* 2H-MoSe2 (P63/mmc), Zr on Mo's site: DD-RSH-CAM (remark: less sure for a partly filled d or f shell; a lower state may be missing) (0/-) CTL above the VBM 0.28 eV, (0/-) CTL below the CBM 1.10 eV
* rearranged bare β-Ga₂O₃(010) after HCl adsorption to a coverage of 10.2 nm⁻², 1.37 nm² supercell: r²SCAN+rVV10 (remark: a rebuilt layer, which a real surface needn't reach; from a provisional projection) avg. ICOHP (O–Ga back bonds, intact), before modification, surface O binding 1 added H -5.68 eV, average O-Ga back-bond ICOHP after surface modification (unbroken bonds, surface O with 1 added H) -5.18 eV
* gaseous NF3, name: nitrogen trifluoride: ωB97X-D3(BJ) harmonic wavenumber of normal mode 1 of 6 in order of increasing frequency 513 cm⁻¹, harmonic wavenumber of normal mode 2 of 6 in order of increasing frequency 515 cm⁻¹, harmonic wavenumber of normal mode 3 of 6 in order of increasing frequency 681 cm⁻¹, harmonic wavenumber of normal mode 4 of 6 in order of increasing frequency 968 cm⁻¹, harmonic wavenumber of normal mode 5 of 6 in order of increasing frequency 968 cm⁻¹, harmonic wavenumber of normal mode 6 of 6 in order of increasing frequency 1097 cm⁻¹
* monoclinic HfO2 (P21/c), Ti on Hf's site next to a vacancy of O, charge +1, spin 1/2, on the O site with 3 Hf at a mean 2.08 Å, about C1 symmetry, nucleus: O with 2 Hf at 2.00 to 2.10 Å and 1 Ti at 2.11 Å, 2.11 Å from the atom with the most spin: DFT-HSE06 isotropic part of the ¹⁷O hyperfine tensor 3.77 MHz, ¹⁷O anisotropic hfi parameter (A∥ − a)/2 -2.36 MHz, CQ(¹⁷O) 2.03 MHz, quadrupolar asymmetry parameter ηQ 0.86, local spin population from Voronoi analysis 0.016 electrons, PAW-sphere s spin population of the atom -0.001 electrons
* AlH₃Cl* → AlH₂Cl* + H* on the Al-terminated θ-CuAl₂(001) surface: harmonic transition-state theory on optB88-vdW//rev-vdW-DF2 (remark: the same calculation in rev-vdW-DF2 missed its lab check on barriers) log10 k_fwd (s⁻¹) at 200 °C 8.8, log10 k_fwd (s⁻¹) at 300 °C 9.8, log10 k_fwd (s⁻¹) at 400 °C 10.4, log10 kb (s⁻¹ per site, unit coverages) at 300 °C 10.8
* InGaZnO₄ (amorphous), Ga atom (bonded to 6 O; 3.79 Å from the defect) at interstitial H (charge +1; as a hydroxyl; nearest metals Zn at 2.3 Å, In at 2.5 Å, Zn at 2.6 Å, Ga at 2.6 Å and Zn at 2.8 Å): DFT-r2SCAN (remark: such values missed their lab check; a learned potential made the glass) ⁷¹Ga quadrupolar coupling constant C_Q 11.0 MHz, ηQ 0.61
* bare Mo(110), reaction Hf(NMe2)4 → Hf(NMe2)3* + NMe2* (Hf(NMe2)4 = tetrakis(dimethylamido)hafnium) at a full inhibitor layer of ethanol (bound by EtOH → C2H5O* + ½ H2; 5.9 per nm²), 1.54 nm² cell: rev-vdW-DF2//r²SCAN+rVV10 (remark: not checked against measurements) energy of the transition state with respect to the separated reactants 2.66 eV, energy barrier with respect to the adsorbed state 3.22 eV, change in transition-state energy due to the inhibitor (inhibited − uninhibited, most favorable site on each) 5.40 eV
* rutile SnO2 (P42/mnm), Co on Sn's site: DD-RSH-CAM shortest Co–O bond length, q = +3 1.77 angstrom, off-centre displacement of the Co atom at charge +3 0.52 angstrom, shortest Co–O bond length, q = +1 1.85 angstrom, off-centre displacement of the Co atom at charge +1 0.26 angstrom, shortest Co–O bond length, q = 0 1.95 angstrom, off-centre displacement of the Co atom at charge 0 0.12 angstrom
* wurtzite AlN (P6₃mc, #186), Hᵢ–Li_Al complex, lowest formation energy configuration for each q: DFT-HSE06 (remark: not checked against measurements) formation energy change ΔE_form of the defect in charge state 0 for a -1.5% hydrostatic change in cell volume 115 meV, formation energy change ΔE_form of the defect in charge state 0 for a +1.5% hydrostatic change in cell volume -120 meV, change in defect formation energy at -2% biaxial strain in the (001) plane for charge state 0 173 meV, change in defect formation energy at +2% biaxial strain in the (001) plane for charge state 0 -232 meV, ΔE_form (-1% strain, uniaxial stress ∥ [100], q = 0, most stable orientation) 19 meV, ΔE_form (+1% strain, uniaxial stress ∥ [100], q = 0, most stable orientation) -60 meV
* dissociation of an isolated SiHBr₂ molecule into SiHBr and Br⁻ upon capture of a free electron: PBE0-D3(BJ)//ωB97X-D3(BJ) (remark: not checked against measurements) thermochemical threshold Eth(0 K) -0.42 eV
* Al (Fm-3m, #225), Be substituting for Al at the unstable stacking fault for 1/6[11-2] slip on (111): DFT-r2SCAN (remark: not checked against measurements) ΔE_seg (site adjacent to the fault plane, nearest position, negative = segregation favored) 0.006 eV, segregation energy at the lowest-energy site near the fault (negative = bound) -0.008 eV, Δγ per 1% of sites (dilute random solution estimate) 0.8 mJ/m²
* the aqueous cleavage of the B-O bond of B(OH)2-OSi(OH)3 (a cluster model of borosilicate glass) by water (helped by F⁻), 3 further explicit waters, etchant at 1 mol/L, associative path: PBE0-D3(BJ)/SMD//B3LYP-D4 (remark: this method missed its lab check) Δ‡G at 25 °C (greatest increase from the reactants or any preceding local minimum) 42.2 kJ/mol, log₁₀(k_TST/s⁻¹) per bond (25 °C, [etchant] = 1 M) 5.4
* amorphous multicomponent oxide with In, Ga and Zn cations in a mole ratio of 1:1:4, O atom (neighbours Zn at 1.91 Å (which has 3 O), Zn at 1.97 Å (4 O), Zn at 2.01 Å (4 O), Zn at 2.03 Å (3 O); 2.7 Å from the defect) at an O vacancy (charge +1; the missing O was bonded to 4 Zn; nearest metals Zn at 1.9 Å, Zn at 2.1 Å, Zn at 2.3 Å, Zn at 3.1 Å and In at 3.5 Å): LAK on r²SCAN geometries (remark: a learned potential made the glass; this form is never the stable one in HSE06) integrated s spin density within the atom's PAW sphere 0.010 electrons, np↑ − np↓ within the atomic PAW sphere 0.088 electrons
* clean (0001) facet of Ru, TiCl4 adsorbed, surface cell area 1.01 nm²: rev-vdW-DF2//r²SCAN+rVV10 (remark: this method missed its lab check on desorption) adsorption energy for molecular (undissociated) adsorption, negative if favorable -2.96 eV
* gas-phase dissociative ionization e⁻ + InH3(PMe3) → InH3⁺ (as loosely held pieces) + PMe3 + 2 e⁻: r²SCAN-D4//ωB97X-D3(BJ) (remark: not checked against measurements) thermochemical threshold Eth(0 K) 10.44 eV
* process e⁻ + Sb(NH₂)₃ → Sb(NH₂)₂ + NH₂⁻ (dissociative attachment, gas phase): r²SCAN-D4//ωB97X-D3(BJ) (remark: not checked against measurements) thermochemical threshold Eth(0 K) 2.20 eV
* RuNbB (Pmma, #51), structure optimized with r2SCAN, axes chosen so that a > c > b: r²SCAN + Boltzmann transport with a constant mean free path (remark: this method missed its lab check; a component's sign depends on the scattering that is assumed; so anisotropic that a polycrystal's value can lie far from the mean) weak-field ordinary Hall coefficient at 295 K with the magnetic field along the a axis -0.344 ×10⁻¹⁰ m³/C, 295 K ordinary Hall coeff. (low field, B along b, − for electrons, + for holes) -10.7 ×10⁻¹⁰ m³/C, low-field ordinary Hall coefficient RH at 295 K for B ∥ c -3.17 ×10⁻¹⁰ m³/C, orientation-averaged normal Hall coefficient at 295 K (low field, negative for n-type conduction) -4.74 ×10⁻¹⁰ m³/C
* (111)-cut slab of cubic ZrO₂ (P-43m) with 3 cationic layers and vacuum on both sides, uncovered surfaces, symmetry kept fixed: r²SCAN+rVV10 (remark: this method missed its lab check; keeps its phase only while its symmetry is held) Δd_1,2/d_bulk (cation layers counted from the higher-vacuum-level face) -1.6 %, Δd_2,3/d_bulk (cation layers counted from the higher-vacuum-level face) -1.5 %
* gas-phase reaction Si(NH2)(OMe)3 → Si(NH2)(OMe)2 + OMe: a collision-limit estimate on r²SCAN-D4//PBE0-D3(BJ) (remark: not checked against measurements) log10 of the upper limit to the high-pressure-limit rate constant (s⁻¹) at 200 °C -33.3, log10 of the upper limit to the high-pressure-limit rate constant (s⁻¹) at 300 °C -24.1, log10 of the upper limit to the high-pressure-limit rate constant (s⁻¹) at 400 °C -17.7
* (Al, Ce)-codoped Pbcn HfO₂ with 6.25% Al and 3.12% Ce on the cation sublattice and 1.56% compensating vacancies on the O sublattice, unstressed, disorder represented by a single Hf₂₉Al₂CeO₆₃ quasirandom cell: HSE06 on r²SCAN+rVV10 geometries (remark: not checked against measurements) ΔE relative to the polar Pca2_1 phase -3.0 meV per formula unit
* dried a-SiO₂ with strained, exposed Si sites and 1.4 free OH/nm², reaction O-H* + PCl3 → O-PCl2* + HCl, surface cell area 1.45 nm²: rev-vdW-DF2//r²SCAN+rVV10 (remark: not checked against measurements; one patch of a glass that a learned potential made; the slab has a lower form) energy of the adsorbed products relative to the separated reactants -0.55 eV, net reaction energy with reactants and products at infinite separation -0.35 eV, by-product desorption energy 0.20 eV
* P-doped 4H-SiC (P6₃mc, 0.781% of Si sites substituted, 3.8×10²⁰ cm⁻³), periodic array of neutral dopants, site beside 4 C (quasi-cubic), at the undoped r2SCAN lattice, site symmetry 3m: DFT-r2SCAN (remark: not checked against measurements; another form is close in energy, and other methods may prefer it) c-axis lattice strain upon cell relaxation -0.025 %, lattice strain perpendicular to the c axis upon cell relaxation -0.024 %, linear lattice strain per unit dopant concentration -0.65 Å3, theoretical band gap change due to dopant-induced lattice strain alone 0.000 eV
* the gas-phase reaction GaMe3(NHMe2) → GaMe3 + HNMe2: ωB97M-V//PBE0-D3(BJ) (remark: this method missed its lab check) bond dissociation enthalpy (BDE) at 298 K 84.5 kJ/mol, Gibbs free energy of reaction at 298 K and 1 bar 34 kJ/mol, Gibbs free energy of reaction at 500 K and 1 bar 1 kJ/mol, Gibbs free energy of reaction at 700 K and 1 bar -31 kJ/mol
* bilayer of GaSe-type In2SSe (Se-In-In-S from the bottom) on InSe with its upper layer shifted 1/6 of the cell's long diagonal from AbbA AbbA stacking, sites lettered from the bottom, anions in capitals, strained to a common lattice, AbbA BccB is at 1/3: r²SCAN+rVV10 (remark: not checked against measurements) stacking energy relative to AbbA BccB 52.08 meV per unit cell, vertical distance between the nearest atomic planes of adjacent layers 3.558 angstrom, electrostatic potential offset between vacuum plateaus (top minus bottom) -174.8 mV
* P21/c monoclinic phase of Hf₀.₂₅Zr₀.₇₅O₂ with Ce dopants occupying 3.12% of cation sites, unstressed, disorder represented by a single Zr₂₄Hf₇CeO₆₄ quasirandom cell: r²SCAN+rVV10 mean atomic charge of Ce from Bader analysis 2.41 e, mean atomic charge of Zr from Bader analysis 2.68 e, mean atomic charge of Hf from Bader analysis 2.72 e, mean atomic charge of O from Bader analysis -1.34 e
* the reaction CNH* → NH* + C* on Si-terminated C49-TiSi2(021) (axes a < c < b): harmonic transition-state theory on RPBE//rev-vdW-DF2 log10 k_fwd (s⁻¹) at 200 °C 5.5, log10 k_fwd (s⁻¹) at 300 °C 6.9, log10 k_fwd (s⁻¹) at 400 °C 7.8, log10 kb (s⁻¹ per site, unit coverages) at 300 °C -4.1
* Ge (Fd-3m, #227), germanium recoil atom, primary knock-on atom with 4 bonds to germanium, 0 K simulation cell of 144 atoms, launched roughly 3° off [111] and 3° from head-on toward a bonded neighbor, launch line passing 0.1 Å from the germanium atom 2.5 Å ahead: r²SCAN molecular dynamics maximum displacement of the primary knock-on atom after a recoil of 6.91 eV 0.79 angstrom, maximum displacement of the primary knock-on atom after a recoil of 8.29 eV 0.84 angstrom, maximum displacement of the primary knock-on atom after a recoil of 9.95 eV 1.38 angstrom, maximum displacement of the primary knock-on atom after a recoil of 10.9 eV 1.36 angstrom, maximum displacement of the primary knock-on atom after a recoil of 11.9 eV 0.94 angstrom
* clean (111) facet of Pt, HfCl4 adsorbed on a full inhibitor layer of ethanol (bound by EtOH → C2H5O* + ½ H2; 4.2 per nm²), surface cell area 1.67 nm²: rev-vdW-DF2//r²SCAN+rVV10 (remark: not checked against measurements; the reference layer relaxed to a lower form) adsorption energy for molecular (undissociated) adsorption, negative if favorable -1.23 eV
* H⁺ fragment ion production via e⁻ + C₂H₅Br → CH₃CHBr + H⁺ + 2e⁻ in the gas phase, parent molecule: bromoethane: ωB97M-V//ωB97X-D3(BJ) thermochemical threshold Eth(0 K) 17.61 eV
* the gas-phase dissociation MoEtCl3 → MoCl3 + C2H5: B2GP-PLYP-D3(BJ)//ωB97X-D3(BJ) (remark: not checked against measurements) 0 K bond dissociation energy 2.29 eV
* C₂H₄* → 2 CH₂* on the Si-terminated PtSi(011) surface (b < a < c): optB88-vdW//rev-vdW-DF2 (remark: the same calculation in rev-vdW-DF2 missed its lab check) forward activation barrier from the adsorbed reactant 2.26 eV, energy of the activated complex relative to the reactant in the gas phase 0.49 eV
* an adlayer of atomic Cl on Al/Ni-terminated NiAl(110), 0.94 nm² cell: rev-vdW-DF2 (remark: not checked against measurements) average formation energy per adsorbate with respect to Cl₂ gas, 1.1 adsorbates/nm² -1.91 eV, average formation energy per adsorbate with respect to Cl₂ gas, 6.4 adsorbates/nm² -2.00 eV, average formation energy per adsorbate with respect to Cl₂ gas, 8.5 adsorbates/nm² -2.02 eV, average formation energy per adsorbate with respect to Cl₂ gas, 9.6 adsorbates/nm² -1.91 eV, average formation energy per adsorbate with respect to Cl₂ gas, 10.7 adsorbates/nm² -1.75 eV, average formation energy per adsorbate with respect to Cl₂ gas, 12.8 adsorbates/nm² -1.38 eV